Calculated properties

We ran r²SCAN on ScMnCoSi2 (I-4m2) and found that its interband ε_2 at 3 eV is 13 and its interband ε_2 at 5 eV is 9.1. We ran r²SCAN on Ti4RhGa3 (P4/mmm) and found that its interband ε_2 at 0.5 eV is 56, its interband ε_2 at 0.75 eV is 50, its interband ε_2 at 1 eV is 39, its interband ε_2 at 1.25 eV is 34, its interband ε_2 at 1.5 eV is 31 and its interband ε_2 at 2 eV is 24. We ran r²SCAN on CuAl2 (I4/mmm) and found that its interband ε_2 at 0.5 eV is 123, its interband ε_2 at 0.75 eV is 58, its interband ε_2 at 1 eV is 30, its interband ε_2 at 1.25 eV is 16, its interband ε_2 at 1.5 eV is 12 and its interband ε_2 at 2 eV is 12. When TaW14Mo (Cmmm) is calculated with r²SCAN, the interband ε_2 at 0.5 eV is 25, the interband ε_2 at 0.75 eV is 27, the interband ε_2 at 1 eV is 20, the interband ε_2 at 1.25 eV is 24, the interband ε_2 at 1.5 eV is 27 and the interband ε_2 at 2 eV is 25. When UPd2Ge2 (I4/mmm) is calculated with r²SCAN, the interband ε_2 at 0.5 eV is 71, the interband ε_2 at 0.75 eV is 46, the interband ε_2 at 1 eV is 30, the interband ε_2 at 1.25 eV is 19, the interband ε_2 at 1.5 eV is 16 and the interband ε_2 at 2 eV is 14. We ran r²SCAN on LaY3Ag4 (P4/mmm) and found that its interband ε_2 at 0.5 eV is 55, its interband ε_2 at 0.75 eV is 46, its interband ε_2 at 1 eV is 29, its interband ε_2 at 1.25 eV is 15, its interband ε_2 at 1.5 eV is 9.8 and its interband ε_2 at 2 eV is 7.8. We ran r²SCAN on Ba3Zn4Ga4 (Immm) and found that its interband ε_2 at 3 eV is 11 and its interband ε_2 at 5 eV is 5.1. We ran r²SCAN on LaZn (Cmcm) and found that its interband ε_2 at 0.5 eV is 64, its interband ε_2 at 0.75 eV is 53, its interband ε_2 at 1 eV is 41, its interband ε_2 at 1.25 eV is 32, its interband ε_2 at 1.5 eV is 33 and its interband ε_2 at 2 eV is 19. When Ni4RhPt4 (I4/mmm) is calculated with r²SCAN, the interband ε_2 at 3 eV is 13 and the interband ε_2 at 5 eV is 5.1. We ran r²SCAN on Y2PdCu3 (Fmmm) and found that its interband ε_2 at 0.5 eV is 52, its interband ε_2 at 0.75 eV is 49, its interband ε_2 at 1 eV is 45, its interband ε_2 at 1.25 eV is 27, its interband ε_2 at 1.5 eV is 19 and its interband ε_2 at 2 eV is 8.1. We ran r²SCAN+rVV10 on Hf2Sb3Te (Cm) and found that its interband ε_2 at 0.5 eV is 39, its interband ε_2 at 0.75 eV is 21, its interband ε_2 at 1 eV is 16, its interband ε_2 at 1.25 eV is 15, its interband ε_2 at 1.5 eV is 14 and its interband ε_2 at 2 eV is 16. When MgZr4Se8 (C2/m) is calculated with r²SCAN, the interband ε_2 at 3 eV is 3.9 and the interband ε_2 at 5 eV is 11.